Computed values

B3LYP-D4/C-PCM predicts that Al(OH)2(H2O)-NHAl(OH)2(H2O) (AlN cluster model) + HF + H3O⁺ at TS1 of aqueous Al-N bond cleavage (3 further explicit waters, etchant at 1 mol/L, its parts already together, a path on which the metal first binds the new group; at this point: Al-F forms) has a length of the Al–N bond to the leaving group of 1.915 angstrom, an absolute value of the imaginary frequency of 120 cm-1, an Al···F distance for the bond being formed of 2.518 angstrom and an angle between the forming bond and the leaving-group bond of 78 degrees.